{"compound": "Zr3As2P", "space_group": "P-3m1", "method": "r²SCAN", "ωp [eV]": 4.88, "√⟨v_F²⟩ [×10⁵ m/s]": 6.01, "product of resistivity and mean free path [×10⁻¹⁶ Ω m²]": 13.2, "ωp,min [eV]": 4.49, "highest plasma frequency ωp in any direction [eV]": 5.07, "ρλ along the most favorable axis [×10⁻¹⁶ Ω m²]": 12.4}
{"compound": "Ba3Pd2Sb3", "space_group": "Cmcm", "method": "r²SCAN+rVV10", "ωp [eV]": 2.85, "√⟨v_F²⟩ [×10⁵ m/s]": 4.82, "product of resistivity and mean free path [×10⁻¹⁶ Ω m²]": 30.5, "ωp,min [eV]": 1.98, "highest plasma frequency ωp in any direction [eV]": 3.69, "ρλ along the most favorable axis [×10⁻¹⁶ Ω m²]": 18.2}
{"compound": "Cu2ZnAl", "space_group": "Pmm2", "method": "r²SCAN", "ωp [eV]": 7.78, "√⟨v_F²⟩ [×10⁵ m/s]": 11.5, "product of resistivity and mean free path [×10⁻¹⁶ Ω m²]": 9.59, "ωp,min [eV]": 7.30, "highest plasma frequency ωp in any direction [eV]": 8.08, "ρλ along the most favorable axis [×10⁻¹⁶ Ω m²]": 9.14}
{"compound": "Ba2Sr2Pd3", "space_group": "C2/m", "method": "r²SCAN", "ωp [eV]": 2.14, "√⟨v_F²⟩ [×10⁵ m/s]": 4.15, "product of resistivity and mean free path [×10⁻¹⁶ Ω m²]": 47.6, "ωp,min [eV]": 2.07, "highest plasma frequency ωp in any direction [eV]": 2.26, "ρλ along the most favorable axis [×10⁻¹⁶ Ω m²]": 40.6}